According to r2SCAN meta-GGA, CsInBr2 in Amm2 has an atomic volume of 38.2 Å^3/atom.